Calculated properties

[PBEsol with spin–orbit coupling] SiTe₂Y₃ (Immm): phonon energy at which the cumulative resistivity at 77 K reaches 50% of its total = 12 meV
[r²SCAN] TaNb2Mo3 (P4/mmm): phonon energy at which the cumulative resistivity at 77 K reaches 50% of its total = 20 meV
[r²SCAN] CaP₂Pd₂ (I4/mmm): phonon energy at which the cumulative resistivity at 77 K reaches 50% of its total = 10 meV
[r²SCAN] Dy₄Sb₃ (I4̄3d): phonon energy at which the cumulative resistivity at 77 K reaches 50% of its total = 8.9 meV